According to r²SCAN+rVV10 with HSE06 band edges, a ScRh3(100)/CuInTe2(001) Schottky contact (remark: this method failed a lab check: a barrier's change between two metals on one substrate) has an electron barrier of 0.51 eV and a hole barrier of 0.32 eV.
At the r²SCAN with HSE06 band edges level, the ZrB2/InAlAs2(001) interface (remark: this method failed a lab check: a barrier's change between two contacts on one III–V crystal; this method failed a lab check: a barrier's change between two nitrides or other such compounds on Si or Ge) shows an electron barrier of 0.46 eV and a hole barrier of 0.90 eV.
According to r²SCAN with HSE06 band edges, the YC2/Si(110) interface (remark: this method failed its lab check) has an electron barrier of 0.39 eV and a hole barrier of 0.73 eV.
At the r²SCAN with HSE06 band edges level, the α-FeSi2/Si(111) interface, with Ba segregation (remark: this method failed its lab check) shows an electron barrier of 0.49 eV and a hole barrier of 0.63 eV.
According to r²SCAN with HSE06 band edges, the TiRe/SiGe(100) interface (remark: this method failed its lab check) has an electron barrier of 0.52 eV and a hole barrier of 0.52 eV.
At the r²SCAN+rVV10 with HSE06 band edges level, a Pd3Sn(100)/GaSb(100) Schottky contact (remark: this method failed a lab check: a barrier's change between two metals on one substrate) shows an electron barrier of 0.71 eV and a hole barrier of -0.10 eV.
At the r²SCAN with HSE06 band edges level, Tl on GaAs(001) (remark: this method failed a lab check: a barrier's change between two contacts on one III–V crystal; this method failed a lab check: a barrier's change between two nitrides or other such compounds on Si or Ge) shows an electron barrier of 0.82 eV and a hole barrier of 0.40 eV.
At the r²SCAN+rVV10 with HSE06 band edges level, the interface between Re(0001) and Sr-terminated SrHfO3(010) (orthorhombic perovskite structure) shows an electron barrier of 2.32 eV.
At the r²SCAN+rVV10 with HSE06 band edges level, a Ti(0001)/Mg2V2O7(010) Schottky contact (remark: this method failed a lab check: a barrier's change between two metals on one substrate) shows an electron barrier of 0.38 eV and a hole barrier of 3.84 eV.
According to r²SCAN+rVV10 with HSE06 band edges, the interface between La(111) and BN(0001) (layered boron nitride structure) has an electron barrier of 1.53 eV.
According to r²SCAN with HSE06 band edges, MoN on 3C-SiC(110) (remark: this method failed its lab check) has an electron barrier of 0.19 eV and a hole barrier of 2.04 eV.
At the r²SCAN+rVV10 with HSE06 band edges level, a ZrW2(110)/Si3Ge(112) [diamond structure (110)] Schottky contact (remark: this method failed a lab check: a barrier's change between two metals on one substrate) shows an electron barrier of 0.22 eV and a hole barrier of 0.60 eV.
At the r²SCAN+rVV10 with HSE06 band edges level, Ag(001) on LaAlO3(10−10) (rhombohedral perovskite structure) shows an electron barrier of 1.64 eV.
According to r²SCAN+rVV10 with HSE06 band edges, Im-3m Mo(100) on R-3c GaF3(01-12) (remark: this method failed a lab check: a barrier's change between two metals on one substrate) has an electron barrier of 1.75 eV and a hole barrier of 6.02 eV.
At the r²SCAN+rVV10 with HSE06 band edges level, a VTc(110)/CuBS2(101) Schottky contact (remark: this method failed a lab check: a barrier's change between two metals on one substrate) shows an electron barrier of 1.29 eV and a hole barrier of 1.45 eV.
According to r²SCAN+rVV10 with HSE06 band edges, an Ag(100)/LuN(100) Schottky contact (remark: this method failed a lab check: a barrier's change between two metals on one substrate) has an electron barrier of -0.11 eV and a hole barrier of 1.17 eV.